Computed values

Crystal  Method  Work of separation [J/m²]  Shortest distance across [Å]  Contact potential [eV]
C2/c Pd5B2(201) on a Fm-3m TaN(100) substrate  r²SCAN+rVV10  2.52  2.32  1.75